{"compound": "gaseous S(NMe2)2", "system": "name: bis(dimethylamido)sulfur", "method": "ωB97X-D3(BJ)", "S-N distance (center to ligand) [Å]": 1.670, "N-S-N angle [degrees]": 111}